First-principles data

r2SCAN gives the tetragonal LaPt₂SiZn(100) surface in P4/nmm (d_slab = 8.4 Å) a density of electronic states g(E) within roughly 0.2 eV on either side of the Fermi level of 0.599 states/eV per atom. HSE12s predicts that the (010) surface plane of monoclinic YC (yttrium monocarbide) in C2/m (d_slab = 7.0 Å) has a density of electronic states g(E) within roughly 0.2 eV on either side of the Fermi level of 0.462 states/eV per atom. r2SCAN predicts that the tetragonal Au₄Cu₅Pt(101) surface in P4/mmm (d_slab = 11.0 Å) (remark: doubtful) has a density of electronic states g(E) within roughly 0.2 eV on either side of the Fermi level of 0.378 states/eV per atom. r2SCAN predicts that the (10-10) surface of Sr2PtIn6 in P-3m1 (17.1 Å film) (remark: doubtful) has a density of electronic states g(E) within roughly 0.2 eV on either side of the Fermi level of 0.508 states/eV per atom. PBEsol gives the trigonal In₂OTi₆(101̄0) surface in P3̄m1 (d_slab = 15.2 Å) a density of electronic states g(E) within roughly 0.2 eV on either side of the Fermi level of 1.217 states/eV per atom. r²SCAN+rVV10 predicts that hexagonal GaNiPtSc in P6₃mc has a density of electronic states g(E) within roughly 0.2 eV on either side of the Fermi level of 0.635 states/eV per atom. PBEsol predicts that the orthorhombic Ca₂Ni₂Zn(100) surface in Immm (d_slab = 4.1 Å) has a density of electronic states g(E) within roughly 0.2 eV on either side of the Fermi level of 0.574 states/eV per atom. r²SCAN+SOC predicts that the (11-20) surface of Sc2SbTe in R-3m (4.1 Å film) has a density of electronic states g(E) within roughly 0.2 eV on either side of the Fermi level of 0.855 states/eV per atom. HSE06 gives the (11-20) surface of Au2CuSn3 in P6322 (3.7 Å film) a density of electronic states g(E) within roughly 0.2 eV on either side of the Fermi level of 0.353 states/eV per atom. HSE06 predicts that the (110) surface of Co3Ni2Si5 in P4/mmm (5.9 Å film) has a density of electronic states g(E) within roughly 0.2 eV on either side of the Fermi level of 0.248 states/eV per atom. HSE06 gives the (110) surface of AgIn4 in I4/mmm (9.3 Å film) (remark: doubtful) a density of electronic states g(E) within roughly 0.2 eV on either side of the Fermi level of 0.370 states/eV per atom. PBEsol+SOC predicts that the tetragonal Al₂Co₃Mg(110) surface in P4/mmm (d_slab = 4.0 Å) has a density of electronic states g(E) within roughly 0.2 eV on either side of the Fermi level of 1.129 states/eV per atom, a maximum spin magnetic moment on a single atom of 1.298 μ_B and a maximum absolute local orbital moment of 0.106 μ_B. r2SCAN predicts that orthorhombic CCrN₂Ti₂ in Immm has a density of electronic states g(E) within roughly 0.2 eV on either side of the Fermi level of 0.216 states/eV per atom, a spin polarization P close to the Fermi level of -35.12 % and a maximum spin magnetic moment on a single atom of 2.312 μ_B. vdW-DF-cx predicts that a two-dimensional (2D) nanosheet of rhombohedral GaSnTe in R3̄m (2-layer-thick film) has a density of electronic states g(E) within roughly 0.2 eV on either side of the Fermi level of 0.113 states/eV per atom. r²SCAN+rVV10 predicts that the trigonal Au₂CoCuSn₄(112̄0) surface in P3m1 (d_slab = 8.2 Å) has a density of electronic states g(E) within roughly 0.2 eV on either side of the Fermi level of 0.603 states/eV per atom. r2SCAN predicts that Zr5NiZn4 in P4/mmm has a density of electronic states g(E) within roughly 0.2 eV on either side of the Fermi level of 0.736 states/eV per atom.